formula, symmetry, system, theory, remark, result
Ti2CrIr, Fm-3m, "Ag(Ir) defect, substitution level 1/8", DFT-PBEsol, -, substitution energy 2.8 eV
Y6Te3Se2, C2/m, -, DFT (r2SCAN), -, lattice constant a 7.187 Å; lattice constant b 4.150 Å; lattice constant c 20.95 Å
stannite Cu2ZnGeS4, I-42m, "Mo substituting for Cu, 1 in 10", PBEsol+DMFT, -, largest lasting moment of a d shell in the paramagnet 0.229 μB; largest instantaneous moment of a d shell 1.543 μB
ordered Sn0.25Ge0.375Si0.375, Amm2, "As(Sn) defect, substitution level 1/8", r2SCAN+rVV10+SOC, -, substitution energy 0.3 eV
TiVSi4, C2/m, -, DFT-PBEsol, -, volume 13 Å³/atom
Ru4Ir4Co, I4/mmm, "neutral Co-on-Ru antisite, 27-atom cell, from the pure elements", DFT (r2SCAN), -, formation energy 0.5 eV
C54 TiGe2, Fddd, "(001) surface plane, thickness t = 8.7 Å", DFT-PBEsol, -, density of states within about 0.2 eV of the Fermi level 0.931 states/eV per atom
Co4Ni, -, "(110) film, about 8 Å thick ({210} on the underlying cubic axes)", DFT (r2SCAN), -, magnetic moment 1.7 μB/atom
D019 Ti3Sn, P63/mmc, "Al(Sn) defect, substitution level 1/6", PET-MAD-S 1.6 (machine-learned potential), -, substitution energy 0.1 eV
K3Ag3SbAs, R3m, -, hybrid DFT (HSE06), -, shear modulus (Hill average) 9.24 GPa; Young's modulus (Hill average) 24.22 GPa; energy of mixing from K3Ag3Sb2 and K3Ag3As2 in the R-3m structure 3.585 meV/atom; Poisson's ratio (Hill average) 0.310; longitudinal speed of sound in a polycrystal 2.778 km/s; transverse speed of sound in a polycrystal 1.456 km/s
MnFe3Ni8, F222, "Pt(Fe) defect (next to 12 Ni), substitution level 1/9", DFT-PBEsol, -, density of states within about 0.4 eV of the Fermi level 1.110 states/eV per atom; spin polarisation near the Fermi level -31.24 %; net spin moment of the cell 45.55 μB; largest spin moment on one atom 2.901 μB
Mg2Ni3In, P63/mmc, -, DFT (r2SCAN), -, lattice constant a 5.101 Å; lattice constant c 7.941 Å
Hg2GeSiP4, I-4, -, DFT (LDA), -, hole mass (harmonic mean over directions) 0.162 m_e; shear modulus (Hill average) 43.74 GPa; Young's modulus (Hill average) 112.7 GPa; elastic constant C11 129.7 GPa; elastic constant C12 71.12 GPa; elastic constant C13 70.02 GPa
BaMgSnAs2, Cc, "Ca substituting for Ba, 1 in 6", MS0, doubtful: it includes the strain energy of another functional's geometry, substitution energy 0.7 eV
Co3Al4, R-3m, -, EAM (force field), -, volume 13 Å³/atom
Y3Mn3S8, R-3m, "neutral S-on-Mn antisite (6-fold site), 28-atom cell", DFT-PBEsol, not the ground state, mean outward shift of the defect site's first shell of neighbours 0.000 Å; largest shift of a host atom 0.054 Å
Np2Ni2In, P4/mbm, "(100) surface plane, thickness t = 7.0 Å", DFT-PBEsol, not the ground state, mean distance to the nearest neighbour 2.578 Å; distance between the film's outermost nuclei 5.493 Å; shortest distance between two atoms 2.485 Å
Pb3S2Te, C2/c, "In(Pb) defect (site 1 of 2), substitution level 1/18", PET-OMat-S (machine-learned potential), -, substitution energy 0.4 eV
Hf2CuGe, -, "(010) film, about 8 Å thick (on the ordered crystal's own axes)", DFT (r2SCAN), -, work function 3.7 eV
Y4N2STe2, C2/m, -, DFT-PBEsol, -, transverse speed of sound in a polycrystal 2.507 km/s; elastic Debye temperature 291.0 K
VPd9Zn2, P4/mmm, "neutral vanadium on the Zn site, vs. pure elements, 48 atoms/cell", hybrid DFT (HSE06), doubtful: it includes the strain energy of another functional's geometry, formation energy 0.1 eV
Cd3Se2Te, Imm2, "(010) surface plane, thickness t = 19.8 Å", vdW-DF-cx, doubtful: it includes the strain energy of another functional's geometry, surface energy 0.4 J/m2
C2N2H5Cl, Cmc21, "ultrathin sheet, 1-layer slab", rVV10, doubtful, ionization potential 7.3 eV
BaPbCl4, P4/mmm, "neutral Va(Pb) defect, periodic cell with 24 atoms", DFT-PBEsol, doubtful, net spin moment of the cell 0.488 μB; largest spin moment on one atom 0.055 μB